DFT results

With r²SCAN, we obtain for the O_i–Sn_Hf pair in baddeleyite-type hafnium dioxide (charge 0, on the O site with 3 Hf at 2.04 to 2.14 Å, atom: Sn with 7 O at 2.04 to 2.23 Å, part of the defect) a net Bader charge on Sn in the ground state of 2.56 e.

With r²SCAN, we obtain for the V_Zn–Sn_In pair in monoclinic indium gallium zinc oxide (space group P2/m, monoclinic) (Ga and Zn ordered in rows, charge -1, on the In site with 6 O at 2.17 to 2.23 Å, atom: Sn with 6 O at 2.02 to 2.16 Å, part of the defect) a net Bader charge on Sn in the ground state of 2.48 e.

Calculations on substitutional Sn solute on the W site at a coherent (112) twin boundary in cubic wolfram (space group Im-3m, cubic) with r²SCAN yield a Q_Bader(Sn), site nearest the fault plane of -0.03 e, a nearest-neighbor distance of Sn on the site nearest the fault plane of 2.81 Å, a Q_Bader(Sn), far from the fault of -0.03 e, a dNN(Sn) far from the fault of 2.811 Å and a relaxation volume far from the fault of 3.5 Å3.

With r2SCAN+rVV10, we obtain for one Sn atom on free-standing monolayer 1H-WS2 with a vacancy of one W and three of its S neighbours (cut from the upper face) (where it lands from above) a q_Bader(Sn) of 0.67 e, a local magnetic moment on the Sn atom from Hirshfeld partitioning of 0.00 μB, a total magnetization of 0 μB and a nearest-neighbor Sn–W distance of 2.95 Å.

With r2SCAN on r2SCAN+rVV10 geometries, we obtain for a Sn atom (in C6H18N3Sn; bonded to 3 N, and to Rh of the surface) of reacted Sn(NMe2)4 (split into C6H18N3Sn (on Rh) and C2H6N (on Rh)) on bare Rh(111) (coverage 1.01 per nm²) (remark: other products may be lower) a Sn Bader charge (ground state) of 1.51 e, a Bader charge of Sn with the core hole (hole charge included) of 1.59 e and an extra electrons in the adsorbate's Bader volumes with the core hole relative to the ground state (overestimate of charge transfer) of 0.89.

With r2SCAN on r2SCAN+rVV10 geometries, we obtain for a Sn atom (in a molecule with no bond to the surface; bonded to 4 N) of intact adsorbed Sn(NMe2)4 on OH-terminated amorphous SiO2 (4.1 OH nm⁻²) (adsorbed at a surface density of 0.69 × 10¹⁴ per cm²) (remark: one small patch, and a learned potential made the glass; the surface is metastable, as it has a lower form; at best metastable, as a reacted form is lower) a Sn Bader charge (ground state) of 2.08 e, a Bader charge of Sn with the core hole (hole charge included) of 2.27 e and an extra electrons in the adsorbate's Bader volumes with the core hole relative to the ground state (overestimate of charge transfer) of 0.08.

Calculations on the N_O–F_O pair in rutile stannic oxide (charge 0, atom: Sn with 1 N at 2.00 Å, 4 O at 2.03 to 2.08 Å and 1 F at 2.27 Å, 2.0 Å from the defect) with r²SCAN yield a net Bader charge on Sn in the ground state of 2.48 e and a shift in the QTAIM atomic charge of Sn from its value in the defect-free crystal of -0.10 e.

Calculations on vacancy-mediated Sn diffusion in tetragonal moly disilicide (space group I4/mmm, tetragonal) (on the Si sublattice, in a pair with one Si vacancy) with r²SCAN yield a QTAIM (Bader) net atomic charge of Sn at the saddle point of 0.21 e, a μ(Sn) at the transition state of 0.0 μB, a saddle-point relaxation volume of 8.6 Å3, a closest Sn-Si contact in the saddle-point configuration of 2.66 Å and a closest Sn-Mo contact in the saddle-point configuration of 2.67 Å.

With r2SCAN+rVV10, we obtain for 1H-MoSe2 monolayer, free-standing, with one top-side Se point vacancy and one Sn atom (at its adsorption site for approach from above) a q_Bader(Sn) of 0.39 e, a local magnetic moment on the Sn atom from Hirshfeld partitioning of 0.23 μB, a total magnetization of 2 μB and a nearest-neighbor Sn–Mo distance of 2.97 Å.

Calculations on Sn migration by the vacancy mechanism in NiAl (space group Pm-3m) (on Al's site, paired with a vacancy of Al) with r²SCAN yield a Bader charge on Sn in the most stable configuration of 0.15 e, a local magnetic moment on Sn in the most stable configuration of 0.0 μB, a relaxation volume Ω_rel of the lowest-energy state of 0.1 Å3, a closest Sn-Ni contact in the lowest-energy structure of 2.51 Å and a closest Sn-Al contact in the lowest-energy structure of 2.83 Å.

Calculations on a Sn atom (bonded to 4 N, and to 2 Mo of the surface) of intact adsorbed Sn(NMe2)4 on pristine molybdenum (110) substrate (adsorbed at a surface density of 0.89 × 10¹⁴ per cm²) with r2SCAN on r2SCAN+rVV10 geometries (remark: at best metastable, as a reacted form is lower) yield a Sn Bader charge (ground state) of 1.44 e, a Bader charge of Sn with the core hole (hole charge included) of 1.47 e and an extra electrons in the adsorbate's Bader volumes with the core hole relative to the ground state (overestimate of charge transfer) of 0.90.

With r²SCAN, we obtain for Sn on N's site at the inversion domain boundary of the type IDB* on (10-10) in GaN (space group P63mc) (charge -1) a Q_Bader(Sn), site nearest the fault plane of -0.68 e, a nearest-neighbor distance of Sn on the site nearest the fault plane of 2.319 Å, a Q_Bader(Sn), far from the fault of -0.58 e and a dNN(Sn) far from the fault of 2.329 Å.

With r²SCAN, we obtain for an Sn atom inserted into amorphous TiN (geometry-optimized from the largest cavities, site average) (remark: a learned potential made the glass) a Sn Bader charge at the local minimum of -0.09 e, an atoms-in-molecules (AIM) volume of Sn at its stable site of 24.1 Å3, a magnetic moment of Sn at rest of 0.0 μB and an equilibrium distance between Sn and the closest atom of 2.18 Å.